Computed values

Formula; Space group; Functional; Theoretical band gap [eV]
Mg5In6; C2/m; DFT (r2SCAN); 0.0